| Formula | Symmetry | Case | Functional | Remark | Result |
|---|---|---|---|---|---|
| Ru1 Ta4 | C2/m | - | HISS | - | D(E) averaged from about 0.4 eV below to about 0.4 eV above EF 0.521 states/eV per atom |
| Sb1 Si1 Te2 Y4 | P2/m | neutral tellurium-site vacancy (V_Te) (site 1 of 2), 32-atom simulation cell | HSE06 | - | D(E) averaged from about 0.4 eV below to about 0.4 eV above EF 0.280 states/eV per atom |
| Fe1 Mg2 Pd9 | P4/mmm | neutral antisite iron on the palladium sublattice (Fe_Pd) (site 1 of 4), 48-atom simulation cell | r2SCAN | - | D(E) averaged from about 0.4 eV below to about 0.4 eV above EF 0.737 states/eV per atom; spin polarization P close to the Fermi level -19.35 %; net spin magnetisation per cell 21.83 μ_B; largest atomic spin magnetic moment 3.513 μ_B |
| Bi1 In1 Pt5 | P4/mmm | antimony-on-bismuth substitution (Sb_Bi), 1/4 substitution | optB88-vdW | - | D(E) averaged from about 0.4 eV below to about 0.4 eV above EF 0.364 states/eV per atom |
| Cu4 In2 Sb1 Sn1 | Pm | - | HSEsol+SOC | - | D(E) averaged from about 0.4 eV below to about 0.4 eV above EF 0.271 states/eV per atom |
| Al3 Cu3 Nb1 Ta1 | P4mm | - | vdW-DF2 | - | D(E) averaged from about 0.4 eV below to about 0.4 eV above EF 0.612 states/eV per atom |
| Fe7B3 | P63mc | neutral Fe vacancy (site 1 of 3), 40-atom cell | PBEsol | - | D(E) averaged from about 0.4 eV below to about 0.4 eV above EF 0.901 states/eV per atom; spin polarization P close to the Fermi level -9.56 %; net spin magnetisation per cell 45.66 μ_B; largest atomic spin magnetic moment 1.924 μ_B |
| SrGa2Al6 | P4/mmm | - | r2SCAN | - | D(E) averaged from about 0.4 eV below to about 0.4 eV above EF 0.390 states/eV per atom |
| Ga1 Nb4 Se2 Te6 | Imm2 | neutral selenium-site vacancy (V_Se), 26-atom simulation cell | r2SCAN+SOC | doubtful: the average over energy may be far from the value at the Fermi level itself, and can even change the other way | D(E) averaged from about 0.4 eV below to about 0.4 eV above EF 0.417 states/eV per atom |
| NiNb2S4Te2 | C2/m | - | r2SCAN+D3(BJ) | - | D(E) averaged from about 0.4 eV below to about 0.4 eV above EF 0.227 states/eV per atom |
| Hf5 N7 Nb1 Ti1 | R3m | tin-on-hafnium substitution (Sn_Hf) (site 4 of 5), 6.67% Sn-doped | r2SCAN-L | - | D(E) averaged from about 0.4 eV below to about 0.4 eV above EF 0.330 states/eV per atom |
| Ag5 Bi1 Te6 | C2/m | neutral tellurium self-interstitial (Te_i), 36-atom simulation cell | HSE06 | - | D(E) averaged from about 0.4 eV below to about 0.4 eV above EF 0.420 states/eV per atom |
| Al2 Cu2 Hf2 Ni1 Rh1 | P-4m2 | neutral antisite hafnium on the nickel sublattice (Hf_Ni), 32-atom simulation cell | r2SCAN-L | - | D(E) averaged from about 0.4 eV below to about 0.4 eV above EF 0.610 states/eV per atom |
| Al1 As3 In4 N2 | Cm | cadmium-on-indium substitution (Cd_In) (next to 4 As), 1/12 substitution | HSE06 | - | D(E) averaged from about 0.4 eV below to about 0.4 eV above EF 0.101 states/eV per atom |
| Ge1 Ni2 Pt2 Si1 | P4mm | neutral antisite nickel on the platinum sublattice (Ni_Pt) (next to 1 Ge, 4 Ni, 4 Pt and 4 Si), 24-atom simulation cell | PBEsol | - | D(E) averaged from about 0.4 eV below to about 0.4 eV above EF 0.234 states/eV per atom |
| Ca1 Ir1 Sr2 | Pnma | - | r2SCAN+SOC | - | D(E) averaged from about 0.4 eV below to about 0.4 eV above EF 0.527 states/eV per atom |
| Ir1 Pd3 Yb2 | R-3m | - | r2SCAN-L | - | D(E) averaged from about 0.4 eV below to about 0.4 eV above EF 0.505 states/eV per atom |
| N3 Sc4 Zn1 | P63/mmc | iron-on-zinc substitution (Fe_Zn), 25% Fe-doped | SOGGA11 | - | D(E) averaged from about 0.4 eV below to about 0.4 eV above EF 0.437 states/eV per atom; largest atomic spin magnetic moment 2.498 μ_B |
| ScBiSe | P4/nmm | neutral O interstitial, 24-atom cell | HSEsol | - | D(E) averaged from about 0.4 eV below to about 0.4 eV above EF 0.306 states/eV per atom |
| C1 Mo2 N1 Ru2 | Pm | neutral antisite nitrogen on the ruthenium sublattice (N_Ru) (next to 2 C and 1 N), 36-atom simulation cell | HSE06 | - | D(E) averaged from about 0.4 eV below to about 0.4 eV above EF 0.405 states/eV per atom |
| Bi3 Ga3 Zr10 | P-62m | neutral antisite bismuth on the zirconium sublattice (Bi_Zr) (next to 3 Bi, 2 Ga and 10 Zr), 32-atom simulation cell | PBEsol | - | D(E) averaged from about 0.4 eV below to about 0.4 eV above EF 0.693 states/eV per atom |
| Ag1 Au7 Cu1 Sn2 | Cm | - | PBEsol | - | D(E) averaged from about 0.4 eV below to about 0.4 eV above EF 0.319 states/eV per atom |
| C15 NbCr2 | Fd-3m | - | SG4 | - | D(E) averaged from about 0.4 eV below to about 0.4 eV above EF 1.124 states/eV per atom |
| Al1 Mo4 Nb5 | P4/mmm | neutral antisite niobium on the molybdenum sublattice (Nb_Mo) (8-fold site), 40-atom simulation cell | r2SCAN | - | D(E) averaged from about 0.4 eV below to about 0.4 eV above EF 0.651 states/eV per atom |